O_i defect in amorphous In-Ga-Zn oxide, cation ratio In:Ga:Zn = 3:2:1, defect charge -1, three O–In bonds of 2.08, 2.16 and 2.25 Å / r2SCAN (remark: a learned potential made the glass) / Bader charge of that O: -1.02 e
bare W(110) surface, tetrakis(dimethylamido)titanium adsorbed, 1.13 nm² surface unit cell / rev-vdW-DF2//r2SCAN+rVV10 (remark: this method missed its lab check on desorption) / molecular adsorption energy (negative if bound): -3.28 eV
gaseous AlMe3(thf), name: trimethyl(tetrahydrofuran)aluminium / binary-encounter-Bethe (BEB) theory on Hartree-Fock orbitals with an ωB97M-V threshold (remark: not checked against measurements) / total electron-impact ionization cross section at 10 eV: 0.490 Å² / total electron-impact ionization cross section at 12 eV: 1.28 Å² / total electron-impact ionization cross section at 15 eV: 3.35 Å² / total electron-impact ionization cross section at 20 eV: 8.45 Å² / total electron-impact ionization cross section at 30 eV: 16.0 Å² / total electron-impact ionization cross section at 50 eV: 22.3 Å²
ZnInGaO$_{4}$ (No. 160), zirconium dopant on an indium site (Zr$_{\mathrm{In}}$), orientationally averaged, ordered configuration, 1×10²⁰ cm⁻³ defects in the +1 charge state, without scattering by free carriers / HSE06 (partly with r2SCAN force constants) + T-matrix and Boltzmann transport (remark: the same calculation in r2SCAN missed its lab check on dopants that give free carriers; the change in the bonds probably reaches beyond the atoms calculated; the real, disordered material conducts heat much less well) / lattice thermal conductivity at 300 K (with only the defect's mass change): 25.2 W/(m K)
reaction GeF$_{2}$(OH)(g) + e⁻ → GeF(OH)⁺(g) + F⁻(g) + e⁻ / CCSD(T)//ωB97X-D3(BJ) (remark: not checked against measurements) / thermochemical threshold energy at 0 K: 10.25 eV
Pca2_1 HfO$_{2}$ (001) slab in vacuum (6 cation layers), polar axis c, with 2 × (OH⁻ added on the positive face and H⁺ added on the negative face) per 26 Å² cell, faces named by its polarization as cut / r2SCAN+rVV10 (remark: not checked against measurements) / energy of the crystal that it was cut from relative to the bulk monoclinic (P21/c) phase: 44.8 meV per cation
decomposition of adsorbed Ta(cyclo[CCHCHCHCH]) to an adsorbed tantalum atom and adsorbed cyclo[CCHCHCHCH] on the aluminum-terminated (110) surface of Al$_{3}$Ta / RPBE//rev-vdW-DF2 (remark: only an estimate, as no saddle converged) / activation barrier from the adsorbed reactant: 2.50 eV
amorphous In-Zn oxide (In:Zn = 1:5), In atom (bonded to 7 O; to 6 O without the defect; 2.63 Å from the defect) at interstitial H (charge -1; as a hydroxyl; nearest metals Zn at 2.4 Å, Zn at 2.5 Å, Zn at 2.5 Å, Zn at 2.5 Å and Zn at 2.6 Å) / r2SCAN (remark: not checked against measurements; a learned potential made the glass; it may ionize in a larger cell; metals trap two of the electrons, and in HSE06 such forms are almost never as stable as charge +1; without the cell's charged background, about 0.2 eV higher per unit of positive charge; with the core hole its sign may differ) / initial-state In 1s binding-energy shift (relative to its element's mean in the defect-free film): -0.16 eV / initial-state In 1s binding-energy shift (relative to the same atom without the defect): 0.25 eV
pristine Rh(111), ordered monolayer of the thiol C4H10S (R-SH → RS* + ½ H2, R = butyl), 5.36 molecules/nm², 1 per cell / optB88-vdW on rev-vdW-DF2 geometries (remark: not checked against measurements) / reaction energy per molecule (from the uncoated surface and the gas, negative if favourable): -2.17 eV
single Na atom on S-deficient freestanding monolayer 1T-TiS$_{2}$, one S atom removed from the top surface, adsorbed from above / r2SCAN+rVV10 (remark: this method missed its lab check) / height above the sheet's mid-plane: 3.35 Å
interstitial N$_{2}$ molecule in a-InGaO with In:Ga = 3:1, site-averaged next to voids, Fermi level at E$_{c}$, reference state: gaseous N$_{2}$ / HISS (remark: a learned potential made the glass; not checked against measurements; without dispersion) / formation energy (charge 0): 1.59 eV
isolated neutral C–Zn diatomic system, head-on approach along the lowest potential curve found, at the stated c.m. energy / scalar-relativistic MP2 (remark: not checked against measurements) / distance of closest approach (at 1 eV): 1.538 Å / distance of closest approach (at 3 eV): 1.416 Å / distance of closest approach (at 10 eV): 1.203 Å / distance of closest approach (at 30 eV): 0.980 Å / distance of closest approach (at 100 eV): 0.726 Å / distance of closest approach (at 300 eV): 0.535 Å